Relaxed structures from a DFT study of an adlayer of Cp on Al-terminated D023-ZrAl3(110)

They can include metastable forms and reference structures, such as a clean host or a free molecule. Learned potentials proposed many of the starting structures, and made any amorphous part.

A slab (Al110C50H50Zr30), relaxed in rev-vdW-DF2 with the first 80 atoms held:
240
Lattice="16.5987 0 0 -7.5872 14.7631 0 0 0 27.5" pbc="T T F"
Al 8.299 0 6
Al 15.389 0.738 6
Al 5.881 1.476 6
Al 12.971 2.215 6
Al 3.462 2.953 6
Al 10.552 3.691 6
Al 1.044 4.429 6
Al 8.134 5.167 6
Al -1.375 5.905 6
Al 5.715 6.643 6
Al -3.794 7.382 6
Al 3.296 8.12 6
Al 10.386 8.858 6
Al 0.878 9.596 6
Al 7.968 10.334 6
Al -1.541 11.072 6
Al 5.549 11.81 6
Al -3.959 12.549 6
Al 3.131 13.287 6
Al -6.378 14.025 6
Al 3.546 0.37 7.417
Zr 10.692 1.2 7.417
Zr 1.07 1.753 7.417
Al 8.216 2.583 7.417
Al -1.292 3.323 7.417
Zr 5.854 4.153 7.417
Zr 12.831 4.705 7.417
Al 3.379 5.535 7.417
Al 10.47 6.275 7.417
Zr 1.017 7.105 7.417
Zr 7.994 7.658 7.417
Al -1.458 8.488 7.417
Al 5.633 9.228 7.417
Zr -3.82 10.058 7.417
Zr 3.157 10.611 7.417
Al 10.303 11.441 7.417
Al 0.796 12.181 7.417
Zr 7.942 13.011 7.417
Zr -1.68 13.563 7.417
Al 5.466 14.393 7.417
Al 8.299 0 8.834
Al 15.389 0.738 8.834
Al 5.881 1.476 8.834
Al 12.971 2.215 8.834
Al 3.462 2.953 8.834
Al 10.552 3.691 8.834
Al 1.044 4.429 8.834
Al 8.134 5.167 8.834
Al -1.375 5.905 8.834
Al 5.715 6.643 8.834
Al -3.794 7.382 8.834
Al 3.296 8.12 8.834
Al 10.386 8.858 8.834
Al 0.878 9.596 8.834
Al 7.968 10.334 8.834
Al -1.541 11.072 8.834
Al 5.549 11.81 8.834
Al -3.959 12.549 8.834
Al 3.131 13.287 8.834
Al -6.378 14.025 8.834
Zr 3.488 0.276 10.25
Al 10.634 1.106 10.25
Al 1.127 1.846 10.25
Zr 8.273 2.676 10.25
Zr -1.349 3.229 10.25
Al 5.797 4.059 10.25
Al 12.889 4.799 10.25
Zr 3.436 5.629 10.25
Zr 10.413 6.182 10.25
Al 0.96 7.012 10.25
Al 8.051 7.752 10.25
Zr -1.401 8.582 10.25
Zr 5.576 9.134 10.25
Al -3.877 9.964 10.25
Al 3.214 10.704 10.25
Zr 10.36 11.534 10.25
Zr 0.738 12.087 10.25
Al 7.885 12.917 10.25
Al -1.623 13.657 10.25
Zr 5.523 14.487 10.25
Al 5.869 1.478 11.586
Al 3.47 2.943 11.626
Al 1.031 4.43 11.59
Al -1.371 5.894 11.615
Al 12.791 7.382 11.602
Al 10.39 8.847 11.62
Al 7.955 10.336 11.589
Al 5.555 11.801 11.616
Al 3.118 13.287 11.601
Al 0.716 14.753 11.623
Al 15.385 0.753 11.701
Al 12.976 2.213 11.694
Al 10.549 3.701 11.699
Al 8.143 5.17 11.694
Al 5.71 6.658 11.702
Al 3.305 8.121 11.696
Al 0.873 9.608 11.701
Al -1.534 11.072 11.696
Al -3.963 12.561 11.701
Al -6.367 14.029 11.696
Zr 10.685 1.199 13.013
Zr 1.083 1.77 13.03
Zr 5.859 4.164 13.005
Zr 12.842 4.717 13.026
Zr 1.016 7.111 13.005
Zr 8.004 7.675 13.023
Zr -3.827 10.059 13.012
Zr 3.17 10.623 13.031
Zr 7.946 13.022 13
Zr -1.67 13.578 13.028
Al 3.505 0.307 13.338
Al -1.342 3.239 13.34
Al 10.431 6.212 13.313
Al -1.404 8.571 13.337
Al 5.588 9.155 13.35
Al 0.752 12.106 13.328
Al 5.525 14.477 13.334
Al 8.278 2.68 13.359
Al 3.441 5.627 13.353
Al 10.363 11.54 13.359
Al 5.879 1.529 14.308
Al 1.04 4.474 14.316
Al 7.967 10.385 14.317
Al 3.13 13.325 14.348
Al 8.305 0.033 14.405
Al 3.479 3.001 14.414
Al -1.362 5.936 14.382
Al -3.803 7.426 14.357
Al 10.39 8.9 14.399
Al 5.573 11.848 14.387
Al 15.471 0.736 14.621
Al 12.93 2.223 14.581
Al 10.645 3.694 14.616
Al 8.108 5.202 14.59
Al 5.801 6.649 14.625
Al 3.26 8.137 14.589
Al 0.962 9.591 14.621
Al -1.584 11.087 14.585
Al -3.874 12.551 14.613
Al -6.404 14.06 14.592
H 10.675 6.287 15.934
H 1.184 12.12 15.969
H -0.291 3.237 16.141
H 12.694 0.233 16.183
H 4.546 0.349 16.155
H -1.884 9.157 16.187
H 6.902 9.19 16.245
H 7.715 3.504 16.323
H 2.906 6.366 16.329
C 11.097 7.204 16.327
C 1.539 13.072 16.344
C 4.706 1.388 16.433
C -0.184 4.284 16.411
H 9.763 12.438 16.378
C 13.404 0.98 16.535
C 3.643 2.378 16.54
H -2.322 4.89 16.455
C -1.284 5.229 16.476
C 6.96 10.257 16.456
H 4.776 10.724 16.462
C 5.79 11.129 16.498
H 2.591 2.083 16.581
H 10.13 2.605 16.612
C 8.537 4.157 16.621
C 3.698 7.064 16.603
C 10.357 8.393 16.619
C -1.153 9.877 16.551
H -4.423 11.502 16.635
C -5.992 13.086 16.62
H -0.371 14.151 16.636
C 0.717 14.223 16.584
C 14.825 0.711 16.739
C 9.923 3.678 16.717
H 5.381 5.608 16.707
C 5.106 6.67 16.726
H 9.268 8.404 16.674
H 0.587 8.509 16.68
C 0.265 9.556 16.729
C -4.615 12.58 16.707
H 7.6 14.441 16.736
C 12.423 7.371 16.791
H 13.15 6.568 16.879
H 3.618 12.586 16.939
C 2.83 13.329 16.85
C 5.841 1.9 17.083
C 0.911 4.853 17.082
H 6.788 1.384 17.2
H 1.864 4.361 17.238
C -0.805 6.346 17.238
C 7.988 10.896 17.177
C 9.115 0.382 17.335
C 13.075 2.115 17.308
C 4.195 3.455 17.314
C 6.172 12.266 17.275
H 12.081 2.536 17.4
C 3.516 8.204 17.42
C 11.242 9.247 17.364
H 8.982 10.496 17.351
C -1.447 10.962 17.407
C 8.408 5.225 17.541
H -1.384 7.227 17.505
C -4.115 8.637 17.457
H -2.429 11.406 17.529
H 5.537 13.112 17.527
C -6.074 14.199 17.493
C 2.802 14.614 17.476
C 5.523 3.177 17.61
H 3.678 4.359 17.623
C 0.531 6.129 17.57
C 5.695 7.594 17.642
H 2.578 8.732 17.556
C -3.945 13.418 17.647
H 0.624 0.034 17.662
H 8.787 1.339 17.736
C 15.28 1.691 17.676
C 10.552 4.483 17.713
H 7.498 5.789 17.717
C 0.752 10.464 17.72
C 7.509 12.135 17.653
H 10.979 10.207 17.804
H -2.899 13.341 17.942
H 11.221 0.325 17.99
C 14.231 2.549 17.994
H 11.592 4.418 18.028
H 6.734 7.601 17.967
C 4.739 8.531 18.036
H -3.247 9.044 17.968
H -0.305 1.787 18.063
H 1.172 6.809 18.128
H 1.774 10.523 18.089
C -0.276 11.326 18.103
C -4.823 14.406 18.097
H 6.201 3.818 18.167
C 9.64 5.43 18.186
H 8.085 12.853 18.234
H 14.3 3.423 18.64
H 4.919 9.385 18.686
H 3.021 0.458 18.771
H -0.178 12.158 18.798
H 9.862 6.219 18.904

A slab (Al110C55H55Zr30), relaxed in rev-vdW-DF2 with the first 80 atoms held:
250
Lattice="16.5987 0 0 -7.5872 14.7631 0 0 0 27.5" pbc="T T F"
Al 8.299 0 6
Al 15.389 0.738 6
Al 5.881 1.476 6
Al 12.971 2.215 6
Al 3.462 2.953 6
Al 10.552 3.691 6
Al 1.044 4.429 6
Al 8.134 5.167 6
Al -1.375 5.905 6
Al 5.715 6.643 6
Al -3.794 7.382 6
Al 3.296 8.12 6
Al 10.386 8.858 6
Al 0.878 9.596 6
Al 7.968 10.334 6
Al -1.541 11.072 6
Al 5.549 11.81 6
Al -3.959 12.549 6
Al 3.131 13.287 6
Al -6.378 14.025 6
Al 3.546 0.37 7.417
Zr 10.692 1.2 7.417
Zr 1.07 1.753 7.417
Al 8.216 2.583 7.417
Al -1.292 3.323 7.417
Zr 5.854 4.153 7.417
Zr 12.831 4.705 7.417
Al 3.379 5.535 7.417
Al 10.47 6.275 7.417
Zr 1.017 7.105 7.417
Zr 7.994 7.658 7.417
Al -1.458 8.488 7.417
Al 5.633 9.228 7.417
Zr -3.82 10.058 7.417
Zr 3.157 10.611 7.417
Al 10.303 11.441 7.417
Al 0.796 12.181 7.417
Zr 7.942 13.011 7.417
Zr -1.68 13.563 7.417
Al 5.466 14.393 7.417
Al 8.299 0 8.834
Al 15.389 0.738 8.834
Al 5.881 1.476 8.834
Al 12.971 2.215 8.834
Al 3.462 2.953 8.834
Al 10.552 3.691 8.834
Al 1.044 4.429 8.834
Al 8.134 5.167 8.834
Al -1.375 5.905 8.834
Al 5.715 6.643 8.834
Al -3.794 7.382 8.834
Al 3.296 8.12 8.834
Al 10.386 8.858 8.834
Al 0.878 9.596 8.834
Al 7.968 10.334 8.834
Al -1.541 11.072 8.834
Al 5.549 11.81 8.834
Al -3.959 12.549 8.834
Al 3.131 13.287 8.834
Al -6.378 14.025 8.834
Zr 3.488 0.276 10.25
Al 10.634 1.106 10.25
Al 1.127 1.846 10.25
Zr 8.273 2.676 10.25
Zr -1.349 3.229 10.25
Al 5.797 4.059 10.25
Al 12.889 4.799 10.25
Zr 3.436 5.629 10.25
Zr 10.413 6.182 10.25
Al 0.96 7.012 10.25
Al 8.051 7.752 10.25
Zr -1.401 8.582 10.25
Zr 5.576 9.134 10.25
Al -3.877 9.964 10.25
Al 3.214 10.704 10.25
Zr 10.36 11.534 10.25
Zr 0.738 12.087 10.25
Al 7.885 12.917 10.25
Al -1.623 13.657 10.25
Zr 5.523 14.487 10.25
Al 8.302 0.022 11.56
Al 5.895 1.484 11.579
Al 3.479 2.946 11.596
Al 1.05 4.424 11.586
Al -1.382 5.912 11.606
Al -3.787 7.384 11.603
Al 10.386 8.866 11.598
Al 7.972 10.345 11.608
Al 5.55 11.831 11.605
Al 3.128 13.298 11.614
Al 15.368 0.755 11.725
Al 12.967 2.213 11.687
Al 10.548 3.68 11.678
Al 8.149 5.164 11.706
Al 5.706 6.644 11.681
Al 3.318 8.118 11.685
Al 0.871 9.599 11.688
Al -1.522 11.072 11.719
Al -3.959 12.567 11.696
Al -6.366 14.012 11.699
Zr 1.082 1.74 12.982
Zr 5.849 4.159 13.022
Zr 1.035 7.1 12.99
Zr 7.965 7.663 13
Zr -3.822 10.055 13.001
Zr 3.161 10.613 12.971
Zr 7.945 13.021 13.029
Zr 10.692 1.182 13.1
Zr 12.823 4.723 13.121
Zr -1.662 13.57 13.125
Al 8.234 2.657 13.316
Al -1.264 3.28 13.332
Al 10.454 6.347 13.321
Al 10.328 11.509 13.3
Al 3.479 0.283 13.376
Al 3.435 5.608 13.382
Al -1.392 8.576 13.401
Al 5.571 9.182 13.415
Al 5.53 14.454 13.376
Al 0.724 11.984 13.484
Al 5.848 1.557 14.248
Al 0.789 14.697 14.21
Al 3.466 2.973 14.324
Al 1.12 4.465 14.309
Al -1.229 5.957 14.306
Al -3.788 7.5 14.309
Al 10.464 3.836 14.44
Al 10.391 8.95 14.356
Al 7.97 10.399 14.36
Al 5.543 11.77 14.356
Al 3.164 13.167 14.401
Al 13.041 2.257 14.496
Al -3.984 12.491 14.527
Al 8.177 5.304 14.564
Al 5.733 6.731 14.558
Al 3.28 8.089 14.584
Al 0.966 9.45 14.631
Al -6.423 14.033 14.597
Al 15.389 0.792 14.71
Al -1.638 11.033 14.724
H 12.78 4.697 15.305
H -1.68 13.614 15.456
H 10.561 0.847 15.555
C 13.358 5.6 15.692
C -1.072 14.485 15.816
C 10.994 1.76 15.999
H 0.418 3.08 16.102
H 6.153 3.752 16.124
H 2.604 1.66 16.218
H 9.502 7.757 16.225
H 9.107 2.84 16.349
H -1.407 4.47 16.254
C -1.946 5.416 16.325
H 7.362 9.19 16.288
H 6.067 12.988 16.29
H 0.814 13.416 16.331
C 5.933 0.901 16.409
C 2.609 2.736 16.421
C 10.193 2.867 16.412
C 1.377 3.535 16.364
H 11.598 6.782 16.404
H -0.903 9.717 16.426
C 0.244 14.343 16.377
H 4.856 1.062 16.456
C 6.439 4.742 16.474
H 4.473 5.761 16.542
C 12.676 6.619 16.453
C 9.559 8.824 16.467
H 3.889 9.439 16.468
C 8.339 9.646 16.49
H -4.801 11.495 16.509
C 5.125 12.484 16.515
C -4.739 12.588 16.542
H 3.914 14.342 16.546
H 0.152 1.002 16.55
C 12.298 1.923 16.581
C 5.556 5.859 16.599
C 3.881 13.255 16.59
H 13.031 1.123 16.72
C 3 8.847 16.703
C 1.664 9.462 16.749
H 1.582 10.552 16.678
H 9.655 12.872 16.732
C -5.975 13.374 16.715
C 15.693 0.948 16.844
C -1.485 10.597 16.762
H -3.471 9.555 16.852
H 7.786 13.477 16.899
C 7.7 5.123 17.001
C 11.001 3.699 17.246
H 8.523 4.451 17.216
C 8.022 0.631 17.318
C 6.882 1.428 17.335
C 12.266 3.128 17.344
C 1.519 4.58 17.305
C 6.288 6.901 17.264
C -3.727 13.251 17.292
C 3.421 3.332 17.42
C -1.883 6.298 17.444
C -2.74 10.158 17.384
C 5.006 11.41 17.425
H -2.691 12.933 17.378
C 7.604 14.441 17.366
H 0.791 5.368 17.475
C 7.582 6.45 17.506
C -3.072 7.011 17.524
H 5.893 7.877 17.544
C 10.425 9.36 17.455
C 8.545 10.645 17.477
C 2.998 7.794 17.645
H 5.757 10.641 17.606
C 3.079 12.61 17.581
C -5.648 14.427 17.612
H 4.402 2.981 17.732
H 10.69 4.629 17.72
C 0.928 8.723 17.73
H 11.404 8.966 17.712
H 0.177 11.821 17.731
C 15.289 1.943 17.834
H -1.023 2.992 17.826
C -0.813 11.38 17.81
H 7.835 11.423 17.752
H 8.914 0.776 17.925
H 13.104 3.535 17.903
C 2.772 4.466 17.928
H 3.847 7.166 17.894
H 2.113 12.963 17.942
C -4.279 14.377 17.91
H 1.242 0.388 18.028
H 6.732 2.303 17.966
H 8.368 7.012 18.004
C 9.821 10.483 18.039
H -1.049 6.388 18.136
H -0.09 8.929 18.053
C 3.751 11.485 18.062
C 1.73 7.706 18.242
H -3.306 7.745 18.29
H 3.845 0.323 18.539
C 6.882 14.678 18.515
H 3.181 5.142 18.675
C -2.81 10.645 18.661
C 14.56 1.317 18.82
H 3.363 10.771 18.788
H 10.275 11.139 18.78
C -1.609 11.404 18.927
H 1.43 6.978 18.994
H 6.327 13.936 19.089
H -3.641 10.525 19.358
H 14.108 1.8 19.687
H -1.385 11.92 19.86

A slab (Al110C55H55Zr30), relaxed in rev-vdW-DF2 with the first 80 atoms held:
250
Lattice="16.5987 0 0 -7.5872 14.7631 0 0 0 27.5" pbc="T T F"
Al 8.299 0 6
Al 15.389 0.738 6
Al 5.881 1.476 6
Al 12.971 2.215 6
Al 3.462 2.953 6
Al 10.552 3.691 6
Al 1.044 4.429 6
Al 8.134 5.167 6
Al -1.375 5.905 6
Al 5.715 6.643 6
Al -3.794 7.382 6
Al 3.296 8.12 6
Al 10.386 8.858 6
Al 0.878 9.596 6
Al 7.968 10.334 6
Al -1.541 11.072 6
Al 5.549 11.81 6
Al -3.959 12.549 6
Al 3.131 13.287 6
Al -6.378 14.025 6
Al 3.546 0.37 7.417
Zr 10.692 1.2 7.417
Zr 1.07 1.753 7.417
Al 8.216 2.583 7.417
Al -1.292 3.323 7.417
Zr 5.854 4.153 7.417
Zr 12.831 4.705 7.417
Al 3.379 5.535 7.417
Al 10.47 6.275 7.417
Zr 1.017 7.105 7.417
Zr 7.994 7.658 7.417
Al -1.458 8.488 7.417
Al 5.633 9.228 7.417
Zr -3.82 10.058 7.417
Zr 3.157 10.611 7.417
Al 10.303 11.441 7.417
Al 0.796 12.181 7.417
Zr 7.942 13.011 7.417
Zr -1.68 13.563 7.417
Al 5.466 14.393 7.417
Al 8.299 0 8.834
Al 15.389 0.738 8.834
Al 5.881 1.476 8.834
Al 12.971 2.215 8.834
Al 3.462 2.953 8.834
Al 10.552 3.691 8.834
Al 1.044 4.429 8.834
Al 8.134 5.167 8.834
Al -1.375 5.905 8.834
Al 5.715 6.643 8.834
Al -3.794 7.382 8.834
Al 3.296 8.12 8.834
Al 10.386 8.858 8.834
Al 0.878 9.596 8.834
Al 7.968 10.334 8.834
Al -1.541 11.072 8.834
Al 5.549 11.81 8.834
Al -3.959 12.549 8.834
Al 3.131 13.287 8.834
Al -6.378 14.025 8.834
Zr 3.488 0.276 10.25
Al 10.634 1.106 10.25
Al 1.127 1.846 10.25
Zr 8.273 2.676 10.25
Zr -1.349 3.229 10.25
Al 5.797 4.059 10.25
Al 12.889 4.799 10.25
Zr 3.436 5.629 10.25
Zr 10.413 6.182 10.25
Al 0.96 7.012 10.25
Al 8.051 7.752 10.25
Zr -1.401 8.582 10.25
Zr 5.576 9.134 10.25
Al -3.877 9.964 10.25
Al 3.214 10.704 10.25
Zr 10.36 11.534 10.25
Zr 0.738 12.087 10.25
Al 7.885 12.917 10.25
Al -1.623 13.657 10.25
Zr 5.523 14.487 10.25
Al 8.29 0.008 11.586
Al 5.894 1.482 11.588
Al 3.46 2.957 11.596
Al 1.05 4.427 11.592
Al -1.369 5.918 11.582
Al -3.784 7.375 11.584
Al 7.959 10.334 11.617
Al 5.552 11.804 11.595
Al 15.377 0.738 11.688
Al 12.973 2.202 11.705
Al 10.549 3.7 11.698
Al 8.15 5.171 11.701
Al 5.711 6.655 11.7
Al 3.313 8.123 11.703
Al 10.393 8.86 11.65
Al 0.877 9.613 11.704
Al -1.529 11.067 11.711
Al -3.966 12.538 11.7
Al 3.131 13.294 11.652
Al -6.363 14.01 11.703
Zr 10.665 1.202 13.008
Zr 1.064 1.747 12.983
Zr 5.843 4.156 12.999
Zr 12.85 4.688 13.032
Zr 1.034 7.094 12.997
Zr 8.003 7.672 13.03
Zr -3.811 10.028 13.019
Zr 3.168 10.63 13.037
Zr 7.946 13.013 12.988
Zr -1.7 13.563 13.038
Al 8.255 2.684 13.305
Al 3.425 5.603 13.328
Al -1.387 8.565 13.315
Al 10.324 11.458 13.338
Al 5.474 14.435 13.319
Al 3.476 0.286 13.426
Al -1.339 3.224 13.411
Al 10.424 6.177 13.36
Al 5.603 9.174 13.374
Al 0.728 12.089 13.408
Al 8.244 0.029 14.308
Al 5.843 1.488 14.304
Al 3.477 2.985 14.341
Al 1.076 4.442 14.335
Al -1.321 5.878 14.292
Al -3.725 7.332 14.312
Al 5.588 11.825 14.346
Al 7.965 10.382 14.409
Al 10.445 8.74 14.491
Al 3.034 13.331 14.507
Al 15.423 0.732 14.552
Al 12.898 2.194 14.626
Al 10.556 3.632 14.592
Al 8.045 5.163 14.592
Al 5.768 6.641 14.585
Al 3.269 8.168 14.592
Al 0.902 9.51 14.595
Al -1.632 11.044 14.65
Al -3.974 12.49 14.59
Al -6.417 14.11 14.627
H 9.857 9.943 16.244
H -5.762 11.564 16.246
H 2.697 1.839 16.261
H 0.452 3.11 16.265
H 4.417 13.485 16.256
C 7.971 0.901 16.374
H 8.97 1.329 16.397
C 6.751 1.678 16.373
H 6.714 2.764 16.363
C -1.457 6.558 16.408
C -2.625 7.398 16.413
H -2.606 8.481 16.44
H 5.147 10.542 16.395
H 7.029 14.271 16.412
H 12.367 0.766 16.538
C 2.672 2.916 16.47
C 1.389 3.632 16.495
H 10.945 5.066 16.463
H 4.88 5.491 16.527
H 2.686 6.848 16.544
H -0.437 6.93 16.478
H 7.389 9.307 16.522
H 1.397 10.694 16.517
C 14.605 0.596 16.558
C 10.046 4.476 16.645
H 8.713 6.237 16.567
C 4.903 6.58 16.633
C 3.651 7.356 16.645
C 10.44 9.067 16.58
C 0.473 10.11 16.632
C 7.371 10.4 16.567
H 3.258 11.115 16.636
C 6.072 11.087 16.586
H -0.753 11.97 16.648
C -5.393 12.523 16.588
C 3.38 13.363 16.618
C 13.31 1.278 16.722
C 8.74 5.148 16.672
C -1.895 5.229 16.682
C 12.851 6.571 16.664
C 5.702 0.808 16.765
H -1.265 4.349 16.784
C 13.309 5.243 16.799
H 11.83 6.916 16.823
H -4.128 10.019 16.809
C -0.771 10.886 16.783
H 9.272 13.566 16.813
C -6.242 13.698 16.754
C 0.038 14.341 16.762
H 4.658 1.079 16.894
H 0.74 13.521 16.898
H 12.694 4.371 16.965
C -1.346 14.289 16.971
C 3.044 12.046 17.158
C 11.684 9.423 17.266
C -4.226 12.726 17.343
H -1.912 13.414 17.256
C 3.5 3.537 17.446
H 8.679 7.924 17.43
H -3.419 12.009 17.444
C 15.499 1.229 17.472
C 1.507 4.645 17.48
C 5.803 7.261 17.498
C 9.708 8.249 17.549
C 3.87 8.458 17.516
C 8.201 11.116 17.495
C 6.181 12.162 17.495
H -0.055 0.974 17.597
C 9.973 3.416 17.584
C 7.952 4.458 17.635
C 0.399 9.046 17.58
H 10.738 0.61 17.659
C 13.484 2.231 17.749
H 4.521 3.242 17.687
H 6.82 6.946 17.726
H 1.152 8.273 17.727
C 3.016 14.296 17.685
C -5.535 14.557 17.663
H 10.765 2.703 17.8
H 0.724 5.349 17.759
H 3.146 9.234 17.757
C -1.508 10.263 17.822
H 9.21 10.851 17.8
H 5.386 12.832 17.805
H 6.925 4.702 17.908
C 2.797 4.597 18.036
C 5.183 8.41 18.005
C 7.491 12.197 18.009
C -4.322 13.975 17.999
H 1.713 0.75 18.053
C 14.827 2.235 18.163
H 12.711 2.86 18.18
C 8.695 3.397 18.163
H -2.465 10.585 18.226
C -0.808 9.135 18.278
C 2.46 12.196 18.395
C 11.705 8.826 18.5
H 5.649 9.156 18.647
C 10.476 8.09 18.677
H 7.871 12.928 18.723
C 2.467 13.594 18.731
H -3.571 14.406 18.658
H 3.197 5.291 18.774
H 8.332 2.653 18.87
H -1.335 2.907 18.901
H -1.164 8.432 19.03
H 2.045 11.4 19.015
H -4.073 8.853 19.218
H 10.205 7.516 19.562
H 2.068 14.024 19.649

A slab (Al110C55H55Zr30), relaxed in rev-vdW-DF2 with the first 80 atoms held:
250
Lattice="16.5987 0 0 -7.5872 14.7631 0 0 0 27.5" pbc="T T F"
Al 8.299 0 6
Al 15.389 0.738 6
Al 5.881 1.476 6
Al 12.971 2.215 6
Al 3.462 2.953 6
Al 10.552 3.691 6
Al 1.044 4.429 6
Al 8.134 5.167 6
Al -1.375 5.905 6
Al 5.715 6.643 6
Al -3.794 7.382 6
Al 3.296 8.12 6
Al 10.386 8.858 6
Al 0.878 9.596 6
Al 7.968 10.334 6
Al -1.541 11.072 6
Al 5.549 11.81 6
Al -3.959 12.549 6
Al 3.131 13.287 6
Al -6.378 14.025 6
Al 3.546 0.37 7.417
Zr 10.692 1.2 7.417
Zr 1.07 1.753 7.417
Al 8.216 2.583 7.417
Al -1.292 3.323 7.417
Zr 5.854 4.153 7.417
Zr 12.831 4.705 7.417
Al 3.379 5.535 7.417
Al 10.47 6.275 7.417
Zr 1.017 7.105 7.417
Zr 7.994 7.658 7.417
Al -1.458 8.488 7.417
Al 5.633 9.228 7.417
Zr -3.82 10.058 7.417
Zr 3.157 10.611 7.417
Al 10.303 11.441 7.417
Al 0.796 12.181 7.417
Zr 7.942 13.011 7.417
Zr -1.68 13.563 7.417
Al 5.466 14.393 7.417
Al 8.299 0 8.834
Al 15.389 0.738 8.834
Al 5.881 1.476 8.834
Al 12.971 2.215 8.834
Al 3.462 2.953 8.834
Al 10.552 3.691 8.834
Al 1.044 4.429 8.834
Al 8.134 5.167 8.834
Al -1.375 5.905 8.834
Al 5.715 6.643 8.834
Al -3.794 7.382 8.834
Al 3.296 8.12 8.834
Al 10.386 8.858 8.834
Al 0.878 9.596 8.834
Al 7.968 10.334 8.834
Al -1.541 11.072 8.834
Al 5.549 11.81 8.834
Al -3.959 12.549 8.834
Al 3.131 13.287 8.834
Al -6.378 14.025 8.834
Zr 3.488 0.276 10.25
Al 10.634 1.106 10.25
Al 1.127 1.846 10.25
Zr 8.273 2.676 10.25
Zr -1.349 3.229 10.25
Al 5.797 4.059 10.25
Al 12.889 4.799 10.25
Zr 3.436 5.629 10.25
Zr 10.413 6.182 10.25
Al 0.96 7.012 10.25
Al 8.051 7.752 10.25
Zr -1.401 8.582 10.25
Zr 5.576 9.134 10.25
Al -3.877 9.964 10.25
Al 3.214 10.704 10.25
Zr 10.36 11.534 10.25
Zr 0.738 12.087 10.25
Al 7.885 12.917 10.25
Al -1.623 13.657 10.25
Zr 5.523 14.487 10.25
Al 8.29 0.006 11.575
Al 5.884 1.482 11.577
Al 3.459 2.96 11.593
Al 1.037 4.428 11.586
Al -1.379 5.914 11.588
Al -3.777 7.374 11.572
Al 10.393 8.849 11.65
Al 7.959 10.337 11.581
Al 5.549 11.801 11.624
Al 3.135 13.296 11.643
Al 15.371 0.751 11.706
Al 12.974 2.218 11.703
Al 10.548 3.717 11.721
Al 8.15 5.176 11.699
Al 5.708 6.66 11.703
Al 3.316 8.135 11.698
Al 0.869 9.617 11.717
Al -1.54 11.075 11.688
Al -3.971 12.557 11.7
Al -6.373 14.013 11.691
Zr 10.667 1.208 13.005
Zr 1.079 1.744 12.991
Zr 5.848 4.159 12.995
Zr 1.046 7.103 12.987
Zr 7.997 7.683 13.035
Zr -3.821 10.043 12.991
Zr 7.931 13.018 12.987
Zr 12.851 4.708 13.132
Zr 3.155 10.634 13.058
Zr -1.699 13.562 13.063
Al 8.25 2.684 13.315
Al 3.442 5.609 13.313
Al -1.408 8.524 13.253
Al 10.325 11.47 13.295
Al 5.477 14.424 13.332
Al 3.476 0.266 13.424
Al -1.307 3.228 13.356
Al 10.406 6.198 13.37
Al 5.587 9.177 13.387
Al 0.713 12.068 13.495
Al -3.793 7.45 14.247
Al 8.25 0.041 14.286
Al 5.854 1.516 14.286
Al 3.495 2.967 14.332
Al 1.149 4.451 14.31
Al -1.196 5.912 14.252
Al 7.946 10.385 14.308
Al 5.589 11.834 14.427
Al 10.419 8.835 14.491
Al 3.009 13.33 14.453
Al 15.472 0.735 14.619
Al 12.912 2.126 14.574
Al 8.066 5.158 14.574
Al 5.776 6.625 14.601
Al 3.275 8.165 14.579
Al -1.609 11.002 14.563
Al -3.97 12.464 14.613
Al -6.432 14.023 14.557
Al 10.527 3.56 14.661
Al 0.911 9.535 14.669
H 12.877 4.683 15.341
C 13.45 5.603 15.692
H -1.904 8.809 16.002
H 2.547 1.758 16.241
H 0.447 3.253 16.214
H -1.297 4.485 16.218
H 4.372 13.493 16.169
C -1.826 5.435 16.28
H 9.957 10.121 16.277
H 9.577 12.425 16.277
C 7.794 1.012 16.429
C 6.5 1.629 16.44
C 1.429 3.688 16.439
C 12.815 6.663 16.444
H 11.751 6.911 16.422
H 6.969 9.437 16.401
C -1.218 9.529 16.436
H 8.735 1.545 16.492
C 2.618 2.826 16.481
H 8.963 6.13 16.468
H 2.674 6.75 16.462
C -6.138 13.018 16.527
C 3.321 13.543 16.514
C 0.023 14.373 16.532
C 5.537 0.586 16.575
H 12.636 0.763 16.568
C 13.481 1.446 16.647
H 6.328 2.695 16.573
C 8.898 5.041 16.607
H 4.909 5.456 16.564
C 4.894 6.548 16.645
C 3.62 7.282 16.595
H 8.317 8.018 16.601
C 10.289 9.114 16.59
C 7.032 10.5 16.626
H 4.87 10.904 16.566
H -4.699 11.324 16.626
C 5.857 11.375 16.561
H -1.815 13.143 16.638
C -1.367 14.123 16.59
H 4.461 0.709 16.668
H 11.121 4.849 16.705
C -4.816 12.405 16.71
H 0.8 13.62 16.664
C 14.849 0.918 16.751
C 10.17 4.306 16.762
H 0.555 8.225 16.777
C 0.175 9.25 16.754
H 7.419 14.596 16.802
H 10.758 1.005 16.883
C 9.25 8.229 17.12
C -1.587 10.709 17.114
H -2.592 11.121 17.137
H 3.031 11.403 17.156
C 10.632 0 17.277
C 13.439 2.641 17.412
C 1.624 4.693 17.423
C -1.711 6.349 17.361
C 3.775 8.415 17.437
C 2.938 12.454 17.41
C -6.187 14.142 17.386
H 0.543 0.028 17.497
H 12.577 3.292 17.538
C 3.465 3.353 17.489
C 7.982 4.465 17.528
C -2.88 7.088 17.453
C 5.743 7.28 17.523
C 7.949 11.081 17.518
C 6.144 12.467 17.459
C 15.555 1.828 17.594
H 0.929 5.501 17.644
C 11.311 9.142 17.636
H 3.012 9.169 17.613
H -4.363 9.713 17.605
H 6.942 4.764 17.658
C 0.57 10.264 17.688
C -4.162 13.171 17.716
H 5.467 13.273 17.731
H 4.425 2.933 17.79
C 9.947 3.351 17.797
H 6.762 7.01 17.792
H -0.005 1.755 17.907
H 8.89 10.653 17.85
C -0.472 11.161 17.871
C 14.707 2.872 17.968
C 2.869 4.499 18.039
H -0.853 6.454 18.021
C 5.071 8.425 17.972
C 7.415 12.302 17.99
H -3.186 12.965 18.148
C -4.971 14.252 18.078
H 10.687 2.662 18.201
C 8.618 3.432 18.229
H -3.074 7.869 18.179
H 1.534 10.334 18.178
C 9.655 7.73 18.336
H -0.432 12.068 18.469
C 2.532 14.421 18.502
H -1.614 3.728 18.58
H 5.495 9.202 18.605
C 2.454 12.984 18.581
C 10.925 8.317 18.665
H 7.91 12.977 18.688
H 2.881 0.278 18.781
H 3.314 5.152 18.788
H 9.127 6.996 18.944
H 8.151 2.781 18.967
H 9.773 0.348 19.271
H 2.06 12.425 19.43
H 11.492 8.112 19.573
